We ran r2SCAN+rVV10 on a freestanding ZrO2 membrane with (110) faces and 4 cation layers, derived from the centrosymmetric Pbcn polymorph (Miller indices referred to a 5.0 × 5.6 × 5.2 Å cell, 2 H2O adsorbed per 39 Å² surface cell on each side) (remark: the same calculation in HSE06 missed its lab check; the Pbcn crystal isn't quite a minimum; it may have no barrier to the lower form; sensitive to the arrangement of H; only metastable; the k-mesh can miss a band edge) and found that its mean bulk-based ionization potential (IP) of the top and bottom surfaces is 6.94 eV.

When a free-standing rutile (P42/mnm) TiO2(110) slab with 2 cation layers (pristine surface) is calculated with HSE06 on r2SCAN+rVV10 geometries (remark: this method missed its lab check; the k-mesh can miss a band edge), the mean bulk-based ionization potential (IP) of the top and bottom surfaces is 7.82 eV.

When a free-standing (001) film of 6 cation layers cut from tetragonal (P42/nmc) Hf0.5Zr0.5O2 (indexed on a 3.6 × 3.6 × 5.2 Å cell, Hf and Zr in alternate planes, with 1 H2O taken up on each face per 26 Å² cell) is calculated with r2SCAN+rVV10 (remark: not checked against measurements; the film left that phase as it relaxed, and what it became depends on the search; sensitive to the arrangement of H; the k-mesh can miss a band edge), the ionization energy of the surface with the higher vacuum level is 7.10 eV, the ionization potential (IP) at the face with the lower vacuum level is 6.90 eV, the electron affinity χ on the side with the higher vacuum level is 2.72 eV, the EA (lower-vacuum-level face) is 2.52 eV and the calculated electronic band gap (counting any surface states) is 4.38 eV.

When a free-standing (101) film of 7 cation layers cut from monoclinic (P21/c) HfO2 (bare) is calculated with r2SCAN+rVV10 (remark: the same calculation in HSE06 missed its lab check; the k-mesh can miss a band edge), the mean bulk-based ionization potential (IP) of the top and bottom surfaces is 6.35 eV.

When a free-standing (110) film of 5 cation layers cut from zinc blende (F-43m) AlN (indices based on a 4.4 × 4.4 × 4.4 Å unit cell, bare surfaces) is calculated with HSE06 on r2SCAN+rVV10 geometries (remark: not checked against measurements; the k-mesh can miss a band edge), the IP (average of both sides) is 6.16 eV, the electron affinity referenced to the mean vacuum level of the two surfaces is 2.60 eV and the calculated electronic band gap (counting any surface states) is 3.56 eV.